Calculations on CdCaRb2Sb2 (space group Ibam) with HSE06 yield a calculated energy gap of 1.73 eV.
With r2SCAN, we obtain for ordered SrIn0.5Ga1.5 (space group Cm) a partial DOS of Sr 4d states at EF per eV and Sr atom of 0.14, a partial DOS of In 5s states at EF per eV and In atom of 0.024, a partial DOS of In 5p states at EF per eV and In atom of 0.14, a partial DOS of Ga 4s states at EF per eV and Ga atom of 0.039 and a partial DOS of Ga 4p states at EF per eV and Ga atom of 0.15.
Calculations on HoBiAs2O8 (space group I-4m2) with r2SCAN yield a valence-band separation Ev1 − Ev2 of 1.19 eV.
Calculations on Sr2LaPt9 (space group R-3m) with r2SCAN yield a mean Bader atomic volume of strontium of 16.4 Å^3, a mean Bader atomic volume of lanthanum of 20.3 Å^3 and a mean Bader atomic volume of platinum of 19.8 Å^3.
With r2SCAN+rVV10, we obtain for PtAgH2Cl8 (space group C2/m) an Ag 4d orbital occupancy per atom of 9.5, a silver 4d band centre (filled states only, valence band top at zero) of -3.34 eV, a Pt 5d orbital occupancy per atom of 8.0, a platinum 5d band centre (filled states only, valence band top at zero) of -3.87 eV, a H 1s orbital occupancy per atom of 0.4 and a hydrogen 1s band centre (filled states only, valence band top at zero) of -5.35 eV.
Calculations on In3UCl7 (space group Cm) with r2SCAN+U yield a me* (DOS) of 3.7 m_e, an effective density of states in the conduction band at room temperature of 1.8e+20 cm^-3, an energy separation to the next conduction band of the same spin of 0.14 eV, an energy offset to the CBM of the other spin channel of 1.06 eV, an effective mass (holes) of 1.0 m_e and a density of states effective mass of holes of 0.63 m_e.
Calculations on AgLa3GeTe7 (space group P6_3) with r2SCAN yield a r2SCAN band gap without spin-orbit coupling of 0.71 eV.
Calculations on RbCaCuCl4 (space group P21/m) with r2SCAN+rVV10 yield a calculated min. direct gap of 3.18 eV.
Calculations on NbK2I8 (space group C2/m) with r2SCAN+rVV10 yield a minimum Nb–I interatomic distance of 2.76 Å, a NN I–I separation of 3.17 Å and a minimum K–I interatomic distance of 3.39 Å.
Calculations on ZnNaKCl4 (space group P2_1/m) with r2SCAN+rVV10 yield a K 3p orbital occupancy per atom of 6.0, a potassium 3p band centre (filled states only, valence band top at zero) of -11.46 eV, a Zn 3d orbital occupancy per atom of 10, a zinc 3d band centre (filled states only, valence band top at zero) of -4.89 eV, a Cl 3p orbital occupancy per atom of 5.7 and a chlorine 3p band centre (filled states only, valence band top at zero) of -1.30 eV.
With r2SCAN, we obtain for Ru2GaAl (space group Fm-3m) an unscreened intraband plasma energy of 7.27 eV, a lowest-energy plasmon of 2.08 eV, a transparency bandwidth above the plasmon resonance of 0.00 eV, a −ε1/ε2 at 633 nm of 0.72, a total solar absorptance of an opaque surface of 32 % and a luminous transmittance T_lum for a 10 nm thin film of 60 %.
With r2SCAN, we obtain for Au3IrMg4 (space group P4/mmm) an average net Bader charge per Mg atom of 1.62 e, an average net Bader charge per Ir atom of -1.93 e and an average net Bader charge per Au atom of -1.52 e.
Calculations on CsMo(SO4)2 (space group P-3) with r2SCAN+U yield a mean Bader atomic volume of cesium of 36.2 Å^3, a mean Bader atomic volume of molybdenum of 12.6 Å^3, a mean Bader atomic volume of sulfur of 3.5 Å^3 and a mean Bader atomic volume of oxygen of 15.9 Å^3.
Calculations on Co2FeTa (space group P4/mmm) with r2SCAN yield an average net Bader charge per Ta atom of 1.18 e, an average net Bader charge per Fe atom of -0.05 e and an average net Bader charge per Co atom of -0.57 e.
With r2SCAN, we obtain for Sc3CSb (space group Cmcm) a mean Bader atomic volume of scandium of 12.5 Å^3, a mean Bader atomic volume of carbon of 19.0 Å^3 and a mean Bader atomic volume of antimony of 37.6 Å^3.
Calculations on NiV2S6 (space group C2/m) with r2SCAN+rVV10 yield an elastic tensor component C11 of 46.4 GPa, an elastic tensor component C12 of 12.0 GPa, an elastic tensor component C13 of 20.3 GPa, an elastic tensor component C22 of 178 GPa, an elastic tensor component C23 of 33.2 GPa and an elastic tensor component C33 of 178 GPa.
Calculations on InPd2Mg4 (space group P6_3/mmc) with r2SCAN yield an average net Bader charge per Mg atom of 1.52 e, an average net Bader charge per Pd atom of -2.07 e and an average net Bader charge per In atom of -1.93 e.
With r2SCAN+U, we obtain for CoBPO4(OH)2 (space group P3121) a magnetization M of 0.27 μB/atom.
With r2SCAN, we obtain for orthorhombic WP a reflectivity (450 nm) of 48 %, a reflectivity (550 nm) of 53 %, a reflectivity (633 nm) of 55 % and a reflectivity (650 nm) of 55 %.
Calculations on PaNaK2Se4 (space group P2/m) with r2SCAN+rVV10 yield an average net Bader charge per K atom of 0.80 e, an average net Bader charge per Na atom of 0.86 e, an average net Bader charge per Pa atom of 2.18 e and an average net Bader charge per Se atom of -1.16 e.
With r2SCAN, we obtain for BaZn3Ga4 (space group P4/mmm) a partial DOS of Ba 5d states at EF per eV and Ba atom of 0.59, a partial DOS of Zn 3d states at EF per eV and Zn atom of 0.014, a partial DOS of Ga 4s states at EF per eV and Ga atom of 0.054 and a partial DOS of Ga 4p states at EF per eV and Ga atom of 0.40.
Calculations on CaMo2O4 (space group Cmcm) with r2SCAN+U yield a rate of change of the band gap with pressure of 2.3 meV/GPa, a calculated volume deformation potential of the band gap aV of -0.39 eV, a calculated direct-gap volume deformation potential aV of -0.18 eV, a logarithmic volume derivative of the magnetic moment of 0.34 and a bulk modulus (K) of 170 GPa.
With r2SCAN, we obtain for IrCaAs (space group Cmcm) an elastic tensor component C44 of 41.7 GPa, an elastic tensor component C55 of 65.0 GPa and an elastic tensor component C66 of 63.5 GPa.
Calculations on MnLaCsS3 (space group Cmcm) with r2SCAN+rVV10 shifted to the HSE06 gap yield a refractive index na at 589 nm of 2.27, a refractive index n along [010] at λ = 589 nm of 2.09 and a nc(589 nm) of 2.28.
Calculations on HfNpCe2N6 (space group P2_1/c) with r2SCAN yield a minimum Np–N interatomic distance of 2.09 Å, a minimum Hf–N interatomic distance of 2.16 Å and a minimum Ce–N interatomic distance of 2.27 Å.
With r2SCAN+U, we obtain for Co4MgO8 (space group C2/m) a Co 3d orbital occupancy per atom of 7.0, a cobalt 3d band centre (filled states only, valence band top at zero) of -2.79 eV, an O 2p orbital occupancy per atom of 4.9 and an oxygen 2p band centre (filled states only, valence band top at zero) of -3.18 eV.
Calculations on Zn2RuLa6 (space group Amm2) with r2SCAN yield a real part of the dielectric constant at a wavelength of 633 nm of -9.7 and an imaginary dielectric function ε2(633 nm) of 20.
Calculations on Ti4O7 (space group P1) with HSE06 yield a maximum absolute local magnetic moment on Ti (atomic-sphere integration) of 0.63 Bohr magnetons.
With r2SCAN, we obtain for AuHfSi (space group C2/m) an average interband ε₂ between 800 and 2500 nm of 29.
Calculations on Sn2ZrBr8 (space group C2/m) with r2SCAN+rVV10 yield a hole mass 19° off [101] of 1.4 m_e, a hole mass 15° off [10−1] of 2.4 m_e and a hole effective mass along [010] of 3.3 m_e.
With r2SCAN+rVV10, we obtain for the 119Sn Mössbauer spectrum of Sn3ULi2Se6 (space group C2/m) a mean isomer shift δ with respect to CaSnO3 or SnO2 of 3.89 mm/s.
Calculations on HgBiNaCl6 (space group P-31c) with r2SCAN+rVV10 yield an average volume per atom of 27.2 A^3/atom.